Calculated properties

r2SCAN on HSE06 geometries predicts that Lu_{Hf} in o-hafnia (space group Pca2_1, No. 29) (charge 0, spin 1/2, about C1 symmetry, nucleus: Hf with 7 O at 2.05 to 2.20 Å, 3.17 Å from the atom with the most spin) (remark: a lower, rearranged state exists; the defect's images may have set the spin's place; the electron may be partly the host's own; the isotropic part lacks core polarization) has an A_iso(¹⁷⁷Hf) of -8.02 MHz and an axial part (A∥ − A_iso)/2 of the ¹⁷⁷Hf hyperfine tensor of -0.22 MHz.